Computed values

FeSeS (#31), +0.75% shear, axes [010] and [001] | RS-DDH | calculated VBM–CBM gap: 1.2 eV
ordered AlAs₀.₄Sb₀.₆ (#160) | AM05 | electron effective mass: 0.10 m_e
MnFe₂In (#225) | LDA (remark: not the ground state; doubtful; without LO-TO splitting) | highest optical phonon frequency at Γ: 271 cm-1
Ti₂N (dititanium nitride) (#164) | r²SCAN | min. optical phonon freq. at Γ (imag. as negative): 197.9 cm-1
WPdPt (Cmcm) | r²SCAN | density of states N(E) averaged over approximately EF ± 0.2 eV: 0.584 states/eV per atom
Mo₈CrW (#2) | GGA-PBEsol | volume: 15 A^3/atom
Sn₃CdO₄ (#38), in the Sn₃ZnO₄ lattice | rVV10 | min. optical phonon freq. at Γ (imag. as negative): 64.37 cm-1
ordered In₀.₅Ga₀.₂₅Al₀.₂₅As (#6) | HSE06 | mass density: 5.068 g cm⁻³ | avg. NN distance rNN: 2.504 angstrom | lattice parameter a: 7.213 angstrom | length of lattice vector b: 4.170 angstrom | unit-cell parameter c: 7.230 angstrom | conventional unit cell angle β: 109.4 degrees
ordered La₂PtSi₂.₅Ge₀.₅ (#42) | PET-OMat-S (machine-learned potential) | transverse acoustic velocity vT in polycrystalline form: 2.666 km/s | ΘD (elastic): 313.3 K
WAl₂Cu (#123) | WC | density of states N(E) averaged over approximately EF ± 0.2 eV: 0.483 states/eV per atom | Fermi velocity averaged over the Fermi surface: 5.902 10⁵ m/s
IrB (Pnma) | GGA-PBEsol | volume: 11 A^3/atom
ordered Rb₀.₅Na₀.₅TaO₃ (#225) | MGGAC | electron effective mass: 0.43 m_e
ordered BaMgSi₀.₅Ge₀.₅ (#26) | HSE06 | volume: 28 A^3/atom
NiCuAl₂ (#8) | GGA-PBEsol | volume: 12 A^3/atom
NaYIn₂Br₆ (#146), +3.6% shear, axes [0001] and [112̄0] | HSE06 | calculated smallest valence-to-conduction band gap at the same k-point: 4.337 eV | strain energy per atom: 0.841 meV/atom | shear stress τ: 0.206 GPa
Ti₆FeRuRh₄ (#139) | r²SCAN | mass density: 8.247 g cm⁻³ | avg. NN distance rNN: 2.636 angstrom | lattice parameter a: 4.205 angstrom | unit-cell parameter c: 19.49 angstrom | average distance d_avg from Fe to the 8 nearest atoms: 2.597 angstrom | average distance d_avg from Ru to the 8 nearest atoms: 2.597 angstrom